At the r2SCAN level, the (113) surface of Hf3NiSi3 (C2/m) (no spin) shows a work function of 4.42 eV.

According to r2SCAN, the (221) surface of B4Sc (P4/mbm) has a work function of 4.16 eV.

At the r2SCAN level, the (010) surface of Tb2NiRh2 (Cmce) (no spin) shows a work function of 3.13 eV.

At the r2SCAN level, the (211) surface of Ac2InTe (Fm-3m) shows a work function of 2.94 eV.

According to PBEsol, the (061) surface of CuHf2Si4 (Cmcm) has a work function of 4.59 eV.

According to r2SCAN, the (11-2) surface of Fe5Ge (C2/m) has a work function of 4.64 eV.

According to r2SCAN, the (310) surface of LiO5Sc4 (I4/m) has a work function of 2.62 eV.

According to r2SCAN, the (107) surface of Nb2Ta4W3 (I4/mmm) has a work function of 4.47 eV.

At the r2SCAN level, the (101) surface of Cu4RbS3 (P4/mmm) shows a work function of 3.79 eV.

According to r2SCAN, the (213) surface of Al2CaZn2 (I4/mmm) has a work function of 3.62 eV.

According to r2SCAN+D4, the (0001) surface of Ce2I2P (P-3m1) has a work function of 4.28 eV.

When NbSi2 (P6222) is measured, the work function is 4.34 eV. At the r2SCAN level, the (101) surface of C11b NbSi2 shows a work function of 4.85 eV.

At the r2SCAN level, the (130) surface of Zr2Ni6Cu (C2/m) (no spin) shows a work function of 4.25 eV.

According to r2SCAN+rVV10, the (01-15) surface of Sr4Te3 (R-3m) has a work function of 2.56 eV.

According to r2SCAN, the (100) surface of α-NbO2 (I41/a) has a work function of 3.89 eV.

At the r2SCAN level, the (110) surface of IrZn3 (Pm-3m) shows a work function of 3.65 eV.